Calculated properties

AbA-BcB-AbA-BcB-AbA-BcB-stacked 6-layer MoS2 (stacking written from the bottom layer up, anion sites capitalized) was studied in rev-vdW-DF2 with spin-orbit coupling (remark: not checked against measurements), where its contribution of layer 5 from the bottom to the conduction band minimum equals 20 % and its contribution of layer 6 from the bottom to the conduction band minimum equals 6 %.